DFT results

a-HfO2 (6.7 OH/nm²), tetrakis(dimethylamido)hafnium adsorbed on a full inhibitor layer of butanoic acid (bound by nPrCOOH + OH* → C4H7O2* + H2O; 5.0 per nm²), less one molecule per cell,, 1.19 nm² cell, gas at 10 Pa by transition-state theory on HSE06-D3(BJ)//r²SCAN+rVV10 (remark: not checked against measurements; one patch of a glass that a learned potential made; with estimated vibrations) → log10 of the equilibrium fractional coverage by the intact molecule at 250 °C, ignoring reactions -7.5
(2×1) oxygen-covered Mo(110) surface (½ ML in threefold sites), reaction Ru(tmm)(CO)3 → RuC6H6O2* + CO* (Ru(tmm)(CO)3 = tricarbonyl(trimethylenemethane)ruthenium) at a full inhibitor layer of butanethiol (bound by BuSH → C4H9S* + ½ H2; 5.0 per nm²), less one molecule per cell,, 1.82 nm² cell, gas at 10 Pa by transition-state theory on r²SCAN+rVV10 (remark: not checked against measurements; a higher saddle may lie on the way; an unconfirmed saddle; the reference layer relaxed to a lower form; with estimated vibrations) → Arrhenius activation energy of the surface reaction starting from the adsorbed state at 250 °C 2.14 eV, log10 of the first-order pre-exponential factor for reaction of the adsorbed species in s⁻¹ at 250 °C 12.5, log10 of the rate constant from the adsorbed state in s⁻¹ at 250 °C -8.1, log10 of the reverse rate constant in s⁻¹ at 250 °C 2.3, log10(forward TOF / s⁻¹) at 250 °C, without the back reaction -18.0
TiN(111) with θ(O) = 1 at the next N sites and θ(H) = 1/3 on top of the O, reaction O-H* + Hf(MeCp)2Me(OMe) → O-Hf(MeCp)2Me* + MeOH (Hf(MeCp)2Me(OMe) = methoxo(methyl)bis(methylcyclopentadienyl)hafnium), 1.62 nm² cell, gas at 10 Pa by transition-state theory on rev-vdW-DF2//r²SCAN+rVV10 (remark: this method missed its lab check on sticking probabilities; the saddle may be that of another motion; with estimated vibrations) → base-10 logarithm of the per-site net rate in s⁻¹ at 150 °C, assuming no competing reactions -14.0, base-10 logarithm of the per-site net rate in s⁻¹ at 250 °C, assuming no competing reactions -12.1, base-10 logarithm of the per-site net rate in s⁻¹ at 350 °C, assuming no competing reactions -10.7, base-10 logarithm of the per-site net rate in s⁻¹ at 450 °C, assuming no competing reactions -9.7
bare Ru(10-10), MoOCl4 adsorbed, 0.92 nm² cell by transition-state theory on r²SCAN+rVV10 (remark: a bond of the adsorbed molecule is much longer than in the gas; r2SCAN+rVV10's magnetism here may be an artefact) → Arrhenius E_des for intact molecular desorption at 250 °C 6.23 eV, base-10 logarithm of the Arrhenius A factor for non-dissociative desorption in s⁻¹ at 250 °C 18.1, log10 k_des (k_des in s⁻¹) for desorption of the intact molecule at 150 °C -56.1, log10 k_des (k_des in s⁻¹) for desorption of the intact molecule at 250 °C -41.9, log10 k_des (k_des in s⁻¹) for desorption of the intact molecule at 350 °C -32.3, log10 k_des (k_des in s⁻¹) for desorption of the intact molecule at 450 °C -25.3
bare W(110), reaction MoO2(acac)2 → MoO(acac)2* + O* (MoO2(acac)2 = bis(acetylacetonato)dioxomolybdenum) at a full inhibitor layer of acetic acid (bound by AcOH → C2H3O2* + ½ H2; 7.4 per nm²), less one molecule per cell,, 1.48 nm² cell by r²SCAN+rVV10 (remark: not checked against measurements; from a constrained structure, not a true saddle; its electronic state is in doubt; the inhibitors move aside, over an unknown barrier) → transition-state level, with the zero of energy at the separated reactants 0.43 eV, Ea from the adsorbed state 1.22 eV, transition-state energy difference between the inhibited and uninhibited surfaces (inhibited − uninhibited, each at its best site) 6.69 eV
bare Cu(100), reaction Ru(EtCp)2 → C14H17Ru* + H* (by C-H scission; Ru(EtCp)2 = bis(ethylcyclopentadienyl)ruthenium) at a full inhibitor layer of butanethiol (bound by BuSH → C4H9S* + ½ H2; 5.9 per nm²), less one molecule per cell,, 1.01 nm² cell by rev-vdW-DF2//r²SCAN+rVV10 (remark: not checked against measurements; a higher saddle may lie on the way; crowded by its periodic images; the reference layer relaxed to a lower form) → Ea from the adsorbed state 2.58 eV
dried amorphous SiO2, with strained, exposed Si and 1.4 free OH per nm², reaction O-H* + Hf(MeCp)2Me(OMe) → O-Hf(MeCp)2(OMe)* + CH4 (Hf(MeCp)2Me(OMe) = methoxo(methyl)bis(methylcyclopentadienyl)hafnium), 1.45 nm² cell by rev-vdW-DF2//r²SCAN+rVV10 (remark: r2SCAN+rVV10 missed its lab check on barriers; one patch of a glass that a learned potential made; the slab has a lower form) → Ea from the adsorbed state 1.60 eV, transition-state level, with the zero of energy at the separated reactants -0.22 eV
a-Al2O3 (7.2 OH/nm²), MoO2Cl2 adsorbed on a full inhibitor layer of trimethoxy(phenyl)silane (bound by SiPh(OMe)3 + H* → SiC8H11O2* + CH4O; 1.8 per nm²), less one molecule per cell,, 1.11 nm² cell by transition-state theory on rev-vdW-DF2//r²SCAN+rVV10 (remark: not checked against measurements; one patch of a glass that a learned potential made; the slab has a lower form; with estimated vibrations) → Arrhenius E_des for intact molecular desorption at 400 °C 1.08 eV, log10 k_des (k_des in s⁻¹) for desorption of the intact molecule at 250 °C 7.4, log10 k_des (k_des in s⁻¹) for desorption of the intact molecule at 400 °C 9.7, log10 k_des (k_des in s⁻¹) for desorption of the intact molecule at 550 °C 11.2
silicon (100) surface, 2×1 dimer reconstruction, with one chlorine atom on each dimer atom, reaction SnCl4 → SnCl3* + Cl* (opening one of the surface's Si-Si bonds), 1.18 nm² cell, gas at 10 Pa by transition-state theory on optB88-vdW//r²SCAN+rVV10 (remark: r2SCAN+rVV10 missed its lab check on sticking probabilities; an approximate top, which may be no true saddle; its electronic state is in doubt; the product can fall back, so it assumes a further step that takes 1 s; with estimated vibrations) → base-10 logarithm of the per-site net rate in s⁻¹ at 150 °C, assuming no competing reactions -24.4, base-10 logarithm of the per-site net rate in s⁻¹ at 250 °C, assuming no competing reactions -22.2, base-10 logarithm of the per-site net rate in s⁻¹ at 350 °C, assuming no competing reactions -20.6, base-10 logarithm of the per-site net rate in s⁻¹ at 450 °C, assuming no competing reactions -19.5